First-principles data

CuRb₂BrF₆ [I4/mmm] by r2SCAN => basal-plane hole effective mass 4.3 mₑ, mh* (∥ c) 8.2 mₑ
Fe₃Mo [Fm3̄m] by r2SCAN => imaginary part of the interband dielectric function at 0.5 eV 76, imaginary part of the interband dielectric function at 0.75 eV 62, imaginary part of the interband dielectric function at 1 eV 39, imaginary part of the interband dielectric function at 1.25 eV 31, imaginary part of the interband dielectric function at 1.5 eV 33, imaginary part of the interband dielectric function at 2 eV 28
ZrAuRbS₃ [P2₁/m] by r2SCAN+rVV10 => average Bader volume of Rb 26.5 Å³, average Bader volume of Au 21.6 Å³, average Bader volume of Zr 12.4 Å³, average Bader volume of S 28.6 Å³
FeRh2Ir [Cmmm] by r2SCAN => ΔEf -0.12 eV/atom